{"compound": "single Co adatom on a coherently strained Ru bilayer on a substrate of Cu(111)", "method": "RPBE", "remark": "the same calculation in r2SCAN+rVV10 missed its lab check on metal adatoms; the adatom is partly embedded, or the surface buckles under it; probably depends on the cell's size; the added element's arrangement is assumed", "ΔE_ads from the free atom (negative = exothermic) [eV]": -3.925}